According to r2SCAN, IrIn2 (C2/m) (+1.5% biaxial strain in the (001) plane) has a lowest optical phonon at the zone centre (negative if imaginary) of 86.04 cm⁻¹. At the optB88-vdW level, tetragonal potassium niobate (uniaxial [001] strain of -4.5%) shows a lowest optical phonon at the zone centre (negative if imaginary) of -236.8 cm⁻¹. At the rVV10 level, TaMoSe2Te2 (P3m1) (+1.6% biaxial strain parallel to (0001), zero out-of-plane strain) shows a lowest optical phonon at the zone centre (negative if imaginary) of 17.17 cm⁻¹. At the PBEsol level, ordered Ga0.5Al0.5P (P-4m2) (uniaxial [100] strain of -1.5%) shows a lowest optical phonon at the zone centre (negative if imaginary) of 114.8 cm⁻¹, a mean lattice thermal conductivity at 300 K of 48.35 W/(m K), a lattice thermal conductivity across the c axis at 300 K of 50.69 W/(m K), a lattice thermal conductivity along the c axis at 300 K of 43.66 W/(m K) and a mean lattice thermal conductivity at 300 K with a single isotope of each element of 49.47 W/(m K). At the PBEsol level, ZrReSn2S8 (C2/m) shows a lowest optical phonon at the zone centre (negative if imaginary) of 12.94 cm⁻¹. According to r2SCAN+rVV10, molybdenum trisulfide (Pnma) has a lowest optical phonon at the zone centre (negative if imaginary) of 32.85 cm⁻¹. At the PBEsol level, Sr4MgTe5 (I4/mmm) shows a lowest optical phonon at the zone centre (negative if imaginary) of -91.06 cm⁻¹, a mean electronic relative permittivity of 6.867 and a long-wavelength refractive index (mean over directions) of 2.621. At the r2SCAN level, SrPbSe2 (R-3m) shows a lowest optical phonon at the zone centre (negative if imaginary) of 49.11 cm⁻¹, a mean lattice thermal conductivity at 300 K of 1.482 W/(m K), a lattice thermal conductivity across the c axis at 300 K of 1.485 W/(m K), a lattice thermal conductivity along the c axis at 300 K of 1.478 W/(m K) and a mean lattice thermal conductivity at 300 K with a single isotope of each element of 1.490 W/(m K). At the MACE-MPA-0 (machine-learned potential) level, Y2HfC3 (I4/mmm) shows a lowest optical phonon at the zone centre (negative if imaginary) of -82.05 cm⁻¹. According to PET-MAD-S 1.6 (machine-learned potential), SrGaPO (P3m1) has a lowest optical phonon at the zone centre (negative if imaginary) of 109.1 cm⁻¹, a mean lattice thermal conductivity at 300 K of 9.858 W/(m K), a lattice thermal conductivity across the c axis at 300 K of 10.55 W/(m K), a lattice thermal conductivity along the c axis at 300 K of 8.465 W/(m K) and a mean lattice thermal conductivity at 300 K with a single isotope of each element of 9.969 W/(m K). At the r2SCAN level, Al5P2AsSb2 (R3m) (-3% (0001) biaxial strain) shows a lowest optical phonon at the zone centre (negative if imaginary) of 42.72 cm⁻¹. At the PBEsol level, potassium aurate (Cmcm) (+1.5% biaxial strain parallel to (001), zero out-of-plane strain) shows a lowest optical phonon at the zone centre (negative if imaginary) of 78.66 cm⁻¹, a mean electronic relative permittivity of 3.502 and a long-wavelength refractive index (mean over directions) of 1.871. At the r2SCAN+rVV10 level, SnPb3F4Br4 (Cm) ([010] axis strained by +1.6%, remaining dimensions unchanged) shows a lowest optical phonon at the zone centre (negative if imaginary) of 24.73 cm⁻¹. At the PET-OMat-S (machine-learned potential) level, Ni4Au (C2/m) (in the Pt4Au lattice) shows a lowest optical phonon at the zone centre (negative if imaginary) of -40.36 cm⁻¹. According to PET-OMat-S (machine-learned potential), In4Al3Sb3As4 (R3m) (in the In4Ga3Sb3As4 lattice) has a lowest optical phonon at the zone centre (negative if imaginary) of 24.02 cm⁻¹. According to PBEsol, Ga2AlSb3 (I-4m2) (uniaxial [100] strain of +1.2%) has a lowest optical phonon at the zone centre (negative if imaginary) of 49.38 cm⁻¹, a mean lattice thermal conductivity at 300 K of 30.32 W/(m K), a lattice thermal conductivity across the c axis at 300 K of 31.66 W/(m K) and a mean lattice thermal conductivity at 300 K with a single isotope of each element of 30.95 W/(m K).